First-principles data

* Pm$\bar{3}$m FeNi$_{3}$(100)/Pnma Sr$_{3}$GeO(010) junction: r2SCAN+rVV10 shortest distance across 1.89 Å, interface dipole 2.23 eV